Calculated properties

(101)-oriented SiO2 in the alpha-cristobalite phase with 4.9 surface F atoms per nm², etch step (*O)SiF3 + COF2(g) → *OCOF + SiF4(g) (COF2 breaking the last Si-O back bond; once the site has reacted with 2 HF), 1.63 nm² cell; transition-state theory on HSE06-D3(BJ)//r²SCAN+rVV10 with a CCSD(T) cluster correction (remark: r2SCAN+rVV10 missed its lab check on barriers); log10 of the rate of crossing the barrier in s⁻¹ (from the gas at 1 Torr, per free site, 25 °C): -34.3; log10 of the rate of crossing the barrier in s⁻¹ (from the gas at 1 Torr, per free site, 250 °C): -19.8; log10 of the rate of crossing the barrier in s⁻¹ (from the gas at 1 Torr, per free site, 600 °C): -11.9; log10 of the rate constant of crossing the barrier in s⁻¹ (from the adsorbed state, 25 °C): -28.9; log10 of the rate constant of crossing the barrier in s⁻¹ (from the adsorbed state, 250 °C): -12.3; log10 of the rate constant of crossing the barrier in s⁻¹ (from the adsorbed state, 600 °C): -3.4